The reaction Si-H + H2S → Si-SH + H2 of one molecule with one Si-H bond in hydrogenated a-Si containing 10 atomic percent hydrogen (represented by H<sub>12</sub>Si<sub>108</sub>) (at one typical 1.49 Å bond, attacked Si bonded to 1 H and 3 Si, leaving H bonded to 1 Si) was studied in transition-state theory on r2SCAN+rVV10 (remark: not checked against measurements; a learned potential made the glass; other bonds change too; includes the molecule's move from another atom, where it may react more easily; no tunnelling or back reaction), where its log10(A/s⁻¹) at 25 °C (ZPE term included in A) equals 14.0, its log10 rate coefficient (s⁻¹, molecule already at the bond, 400 °C) equals 9.6, its log10(A/s⁻¹) at 400 °C (ZPE term included in A) equals 13.6, its log10 rate coefficient (s⁻¹, molecule already at the bond, 900 °C) equals 11.2 and its log10(A/s⁻¹) at 900 °C (ZPE term included in A) equals 13.5. The reaction Si-Si + H2 → Si-H + H-Si of one molecule with one Si-Si bond in Si-rich a-SiN:H with 13 at.% H (Si<sub>52</sub>N<sub>56</sub>H<sub>16</sub> model) (at one 2.37 Å bond picked as typical, with the attacked Si bonded to 2 N and 2 Si, and the leaving Si to 1 H, 2 N and 1 Si at angles of 100°, 114° and 119° to the bond) was studied in transition-state theory on r2SCAN+rVV10 (remark: not checked against measurements; the glass is a bond-switching model; other bonds change too; the highest of 2 saddles; a higher saddle may lie on the way; no tunnelling or back reaction), where its log10(A/s⁻¹) at 25 °C (ZPE term included in A) equals 11.4, its log10 rate coefficient (s⁻¹, molecule already at the bond, 400 °C) equals -10.3, its decadic logarithm of the rate in s⁻¹, normalised per bond, with the dissolved molecules in equilibrium with 1 bar of gas at 400 °C equals -14.1, its log10(A/s⁻¹) at 400 °C (ZPE term included in A) equals 11.1, its log10 rate coefficient (s⁻¹, molecule already at the bond, 900 °C) equals -1.4 and its decadic logarithm of the rate in s⁻¹, normalised per bond, with the dissolved molecules in equilibrium with 1 bar of gas at 900 °C equals -5.2. Within transition-state theory on r2SCAN+rVV10, the reaction Ge-S + NH3 → Ge-NH2 + H-S of one molecule with one Ge-S bond in amorphous GeS<sub>2</sub> network (one bond selected for low E<sub>product</sub>, r = 2.42 Å, θ(Ge–S–Ge) = 89°, nearest neighbors of attacked Ge: 2 S, of leaving S: 2 Ge) (remark: not checked against measurements; a learned potential made the glass; the highest of 2 saddles; no tunnelling or back reaction) is found to have a log10(A/s⁻¹) at 25 °C (ZPE term included in A) of 15.8, a log10 rate coefficient (s⁻¹, molecule already at the bond, 400 °C) of 7.8, a log10(A/s⁻¹) at 400 °C (ZPE term included in A) of 14.7, a log10 rate coefficient (s⁻¹, molecule already at the bond, 900 °C) of 10.5 and a log10(A/s⁻¹) at 900 °C (ZPE term included in A) of 14.4. The reaction Ge-Ge + H2O → Ge-OH + H-Ge of one molecule with one Ge-Ge bond in amorphous GeSe network (for a typical Ge–Ge bond of 2.56 Å, with 1 Se and 2 Ge neighbors on the attacked atom and 1 Se and 3 Ge on the leaving atom, whose other bonds make angles of 98°, 128° and 132° with this bond) was studied in transition-state theory on r2SCAN+rVV10 (remark: not checked against measurements; a learned potential made the glass; other bonds change too; includes the molecule's move from another atom, where it may react more easily; the attacked bond doesn't fully break; no tunnelling or back reaction), where its log10(A/s⁻¹) at 25 °C (ZPE term included in A) equals 14.9, its log10 rate coefficient (s⁻¹, molecule already at the bond, 400 °C) equals 1.0, its log10(A/s⁻¹) at 400 °C (ZPE term included in A) equals 13.8, its log10 rate coefficient (s⁻¹, molecule already at the bond, 900 °C) equals 6.1 and its log10(A/s⁻¹) at 900 °C (ZPE term included in A) equals 13.5. Within transition-state theory on r2SCAN+rVV10, the reaction Si-O + CH3OH → Si-OCH3 + H-O of one molecule with one Si-O bond in BPSG dielectric containing three boron and two phosphorus atoms per 14 silicon atoms (represented by Si<sub>28</sub>B<sub>6</sub>P<sub>4</sub>O<sub>75</sub>) (attack on the Si of one SiO4 unit, at a 1.64 Å bond selected for a low-lying product, leaving O attached to 1 P and 1 Si at an angle of 137°) (remark: not checked against measurements; the glass is a bond-switching model; no tunnelling or back reaction) is found to have a log10(A/s⁻¹) at 900 °C (ZPE term included in A) of 11.3.